{"compound": "SrIrGaAl3", "space_group": "Pmma", "method": "DFT-r2SCAN", "reflectivity (450 nm) [%]": 56, "reflectivity (550 nm) [%]": 55, "reflectivity (633 nm) [%]": 51, "reflectivity (650 nm) [%]": 50}
{"compound": "Ti5AuSb3", "space_group": "P6_3/mcm", "method": "DFT-r2SCAN", "reflectivity (450 nm) [%]": 39, "reflectivity (550 nm) [%]": 44, "reflectivity (633 nm) [%]": 50, "reflectivity (650 nm) [%]": 52}
{"compound": "MnRh3H4", "space_group": "Pm-3m", "method": "DFT-r2SCAN", "reflectivity (450 nm) [%]": 58, "reflectivity (550 nm) [%]": 58, "reflectivity (633 nm) [%]": 57, "reflectivity (650 nm) [%]": 56}
{"compound": "Mg5Ir6Si", "space_group": "Immm", "method": "DFT-r2SCAN", "reflectivity (450 nm) [%]": 48, "reflectivity (550 nm) [%]": 50, "reflectivity (633 nm) [%]": 45, "reflectivity (650 nm) [%]": 46}
{"compound": "SrCa8Rh2", "space_group": "C2/m", "method": "DFT-r2SCAN", "reflectivity (450 nm) [%]": 49, "reflectivity (550 nm) [%]": 53, "reflectivity (633 nm) [%]": 57, "reflectivity (650 nm) [%]": 59}
{"compound": "Sr3Ca2Au", "space_group": "Immm", "method": "DFT-r2SCAN", "reflectivity (450 nm) [%]": 59, "reflectivity (550 nm) [%]": 67, "reflectivity (633 nm) [%]": 73, "reflectivity (650 nm) [%]": 74}
{"compound": "Sc3HfSi8", "space_group": "Pmm2", "method": "DFT-r2SCAN", "reflectivity (450 nm) [%]": 48, "reflectivity (550 nm) [%]": 54, "reflectivity (633 nm) [%]": 56, "reflectivity (650 nm) [%]": 56}
{"compound": "antiperovskite Co3SnC", "method": "DFT-r2SCAN", "reflectivity (450 nm) [%]": 38, "reflectivity (550 nm) [%]": 46, "reflectivity (633 nm) [%]": 38, "reflectivity (650 nm) [%]": 39}
{"compound": "MgIr4Al3", "space_group": "P4/mmm", "method": "DFT-r2SCAN", "reflectivity (450 nm) [%]": 43, "reflectivity (550 nm) [%]": 45, "reflectivity (633 nm) [%]": 46, "reflectivity (650 nm) [%]": 46}
{"compound": "LaNi2Bi2", "space_group": "P4/nmm", "method": "DFT-r2SCAN", "reflectivity (450 nm) [%]": 41, "reflectivity (550 nm) [%]": 47, "reflectivity (633 nm) [%]": 51, "reflectivity (650 nm) [%]": 51}
{"compound": "TiIrPdGa", "space_group": "I-4m2", "method": "DFT-r2SCAN", "reflectivity (450 nm) [%]": 55, "reflectivity (550 nm) [%]": 51, "reflectivity (633 nm) [%]": 51, "reflectivity (650 nm) [%]": 51}
{"compound": "CaY2Rh3", "space_group": "P4/mmm", "method": "DFT-r2SCAN", "reflectivity (450 nm) [%]": 34, "reflectivity (550 nm) [%]": 47, "reflectivity (633 nm) [%]": 55, "reflectivity (650 nm) [%]": 58}
{"compound": "NbCrGaC", "space_group": "P-3m1", "method": "DFT-r2SCAN", "reflectivity (450 nm) [%]": 50, "reflectivity (550 nm) [%]": 54, "reflectivity (633 nm) [%]": 50, "reflectivity (650 nm) [%]": 50}
{"compound": "ZrTiAsP", "space_group": "P-6m2", "method": "DFT-r2SCAN", "reflectivity (450 nm) [%]": 45, "reflectivity (550 nm) [%]": 48, "reflectivity (633 nm) [%]": 51, "reflectivity (650 nm) [%]": 50}
{"compound": "Hf4CuGa", "space_group": "P4/mcc", "method": "DFT-r2SCAN", "reflectivity (450 nm) [%]": 46, "reflectivity (550 nm) [%]": 50, "reflectivity (633 nm) [%]": 55, "reflectivity (650 nm) [%]": 56}
{"compound": "CaNi5Sb3", "space_group": "Cmcm", "method": "DFT-r2SCAN", "reflectivity (450 nm) [%]": 39, "reflectivity (550 nm) [%]": 51, "reflectivity (633 nm) [%]": 58, "reflectivity (650 nm) [%]": 59}
{"compound": "NaAgF5", "space_group": "C2/c", "method": "DFT-r2SCAN", "reflectivity (450 nm) [%]": 36, "reflectivity (550 nm) [%]": 38, "reflectivity (633 nm) [%]": 39, "reflectivity (650 nm) [%]": 39}
{"compound": "MgZrCoRh", "space_group": "F-43m", "method": "DFT-r2SCAN", "reflectivity (450 nm) [%]": 44, "reflectivity (550 nm) [%]": 51, "reflectivity (633 nm) [%]": 55, "reflectivity (650 nm) [%]": 54}
{"compound": "Pr3Ag4Sn4", "space_group": "Immm", "method": "DFT-r2SCAN", "reflectivity (450 nm) [%]": 51, "reflectivity (550 nm) [%]": 48, "reflectivity (633 nm) [%]": 47, "reflectivity (650 nm) [%]": 47}
{"compound": "MgBi2", "space_group": "C2/m", "method": "r²SCAN+rVV10", "reflectivity (450 nm) [%]": 59, "reflectivity (550 nm) [%]": 61, "reflectivity (633 nm) [%]": 61, "reflectivity (650 nm) [%]": 62}
{"compound": "Nb4NiB", "space_group": "P4/mcc", "method": "DFT-r2SCAN", "reflectivity (450 nm) [%]": 55, "reflectivity (550 nm) [%]": 59, "reflectivity (633 nm) [%]": 61, "reflectivity (650 nm) [%]": 61}
{"compound": "Ta2Nb5Al", "space_group": "I4/mmm", "method": "DFT-r2SCAN", "reflectivity (450 nm) [%]": 49, "reflectivity (550 nm) [%]": 61, "reflectivity (633 nm) [%]": 69, "reflectivity (650 nm) [%]": 70}
{"compound": "Ag5Se2F2", "space_group": "C2/m", "method": "DFT-r2SCAN", "reflectivity (450 nm) [%]": 22, "reflectivity (550 nm) [%]": 17, "reflectivity (633 nm) [%]": 18, "reflectivity (650 nm) [%]": 17}
{"compound": "Ba2PdAl4Si3", "space_group": "P-4m2", "method": "DFT-r2SCAN", "reflectivity (450 nm) [%]": 54, "reflectivity (550 nm) [%]": 48, "reflectivity (633 nm) [%]": 49, "reflectivity (650 nm) [%]": 49}